Simulation summary

DFT-LDA predicts that a sheet of InSbSSe2 (remark: doubtful) has an electron affinity of 4.9 eV. PET-OMAD-S (machine-learned potential) gives the (100) surface plane of tetragonal Li₂CN₂ (dilithium cyanamide) [I4/mmm] (film 3.7 angstroms in thickness) a surface energy of 0.4 J/m². vdW-DF-cx gives a neutral zirconium interstitial (Zrᵢ) in hexagonal Zr₃SnTe₈ [P6₃mc] (24 atoms per supercell, pure elements as reference) (remark: doubtful: it includes the strain energy of another functional's geometry) a formation energy of -2.7 eV. MACE-MPA-0 (machine-learned potential) gives tetragonal TiW₂Mn [P4/nmm] a shear modulus (Hill average) of 88.16 GPa, a Young's modulus (Hill average) of 236.9 GPa, an elastic constant C11 of 360.6 GPa, an elastic constant C12 of 210.3 GPa, an elastic constant C13 of 174.1 GPa and an elastic constant C33 of 432.2 GPa. DFT-LDA predicts that the (001) surface plane of orthorhombic ZrP₂O₇ (zirconium(IV) pyrophosphate) [Pnnm] (film 10.9 angstroms in thickness) has an ionization potential of 8.4 eV. DFT (PBEsol) gives rhombohedral LaPdGaAl [R3m] a formation energy of -0.7 eV per atom. r2SCAN+D3(BJ)-ATM+SOC gives tin substituting for thallium (Sn_{Tl}) in orthorhombic TlPO₄ (thallic phosphate) [Cmcm] (1 out of 6) a computed widest gap near the Fermi level of 1.324 eV and a computed gap between filled and empty levels of 0.000 eV. r2SCAN+SOC predicts that silicon substituting for aluminum (Si_{Al}) in tetragonal TiNbMoAl [P4mm] (1 out of 8) has a substitution energy of -0.3 eV. OFR2 predicts that a neutral missing selenium atom (v_{Se}) (site 1 of 4) in monoclinic W₃SnS₄Se₄ [Pm] (periodic cell with 24 atoms) has a density of states within about 0.4 eV of the Fermi level of 0.186 states/eV per atom. HISS+SOC gives the (110) surface of CdSiP2 [I-42d] (14.0 Å film) an ionization potential of 6.2 eV. HSE06 hybrid DFT predicts that rhombohedral Pd₂NiAu [R3̄m] (remark: doubtful: it includes the strain energy of another functional's geometry) has a formation energy of -0.2 eV per atom. r2SCAN meta-GGA gives a neutral phosphorus antisite on the gallium site (P_{Ga}) (site 1 of 2) in rhombohedral InGa₆P₇ [R3] (28 atoms per supercell, pure elements as reference) a formation energy of 3.2 eV. DFT (PBEsol) predicts that ZrPt5Zn4 [P4/mmm] has a formation energy of -0.6 eV per atom. DFT-LDA predicts that a (001)-oriented monoclinic Pd₂Au surface [C2/c] (film 6.9 angstroms in thickness) has a work function of 5.9 eV. HSE06 hybrid DFT predicts that magnesium aluminium oxide spinel [Fd3̄m] has a computed widest gap near the Fermi level of 7.179 eV and a computed gap between filled and empty levels of 7.179 eV. HSE06 hybrid DFT gives germanium substituting for aluminum (Ge_{Al}) in tetragonal LiCuAl₂Se₄ [I4̄2m] (1 out of 8) (remark: doubtful) a computed widest gap near the Fermi level of 0.579 eV, a net spin moment of the cell of 0.500 μB and a largest spin moment on one atom of 0.089 μB. HSE12 predicts that a (110)-oriented tetragonal Rh₅Ni surface [P4/mmm] (film 7.5 angstroms in thickness) has a density of states within about 0.2 eV of the Fermi level of 1.052 states/eV per atom. HSE06 hybrid DFT gives tetragonal Pb₄CdS₅ [I4/m] a computed band gap of 1.5 eV. DFT-LDA predicts that a neutral hydrogen interstitial (Hᵢ) in hexagonal Hf₆PtAl₂ [P6̄2m] (27 atoms per supercell, pure elements as reference) (remark: doubtful: it includes the strain energy of another functional's geometry) has a formation energy of -1.1 eV. MGGAC predicts that a (101̄0)-oriented hexagonal Al₃AsSb₂ surface [P6₃mc] (film 3.7 angstroms in thickness) has a computed smallest direct gap of 2.643 eV. HISS predicts that P substituting for Sb (site 1 of 7) in In7GaAsSb7 [Cm] (1 in 21) has a computed widest gap near the Fermi level of 0.367 eV and a computed gap between filled and empty levels of 0.367 eV. MACE-MPA-0 (machine-learned potential) gives Ga substituting for Al (site 2 of 4) in In2Al4As5Sb [P3m1] (1 in 16) a substitution energy of 0.3 eV. r2SCAN meta-GGA gives a (010)-oriented monoclinic Al₂Cu surface [P2₁/m] (film 5.6 angstroms in thickness) a density of states within about 0.2 eV of the Fermi level of 0.345 states/eV per atom. MACE-MPA-0 (machine-learned potential) predicts that S substituting for O (site 1 of 3) in SiO2 [Ama2] (1 in 32) has a substitution energy of 4.0 eV. DFT (PBEsol) predicts that HfTiMoNi [F-43m] has an elastic constant C44 of 73.35 GPa, a Poisson's ratio (Hill average) of 0.308, a longitudinal speed of sound in a polycrystal of 5.194 km/s, a transverse speed of sound in a polycrystal of 2.738 km/s and an elastic Debye temperature of 367.1 K. HSE06 hybrid DFT gives a (110)-oriented tetragonal Y₂PdAg surface [P4/mmm] (film 14.9 angstroms in thickness) (remark: doubtful: it includes the strain energy of another functional's geometry) a surface energy of 1.0 J/m². r2SCAN meta-GGA gives a neutral rhodium antisite on the bismuth site (Rh_{Bi}) (site 3 of 4) in tetragonal Y₄Rh₃Bi₈ [P4̄m2] (periodic cell with 30 atoms) a density of states within about 0.4 eV of the Fermi level of 0.692 states/eV per atom. DFT (PBEsol) gives cubic Nb₄GaS₈ [F4̄3m] a density of states within about 0.4 eV of the Fermi level of 0.491 states/eV per atom. DFT (PBEsol) gives a (101)-oriented C11b Ti₂Pd surface (film 8.8 angstroms in thickness) a work function of 3.4 eV. r2SCAN meta-GGA gives orthorhombic Ba₂SrCaS₄ [Cmmm] (remark: doubtful) a hole mass (harmonic mean over directions) of 0.580 m_e. PET-OMat-S (machine-learned potential) predicts that a (101̄0)-oriented trigonal RhCo surface [P3̄m1] (film 11.3 angstroms in thickness) has a surface energy of 2.2 J/m². DD-RSH-CAM gives monoclinic ZrSi₂O₆ [C2/c] a computed widest gap near the Fermi level of 9.311 eV and a computed gap between filled and empty levels of 9.311 eV.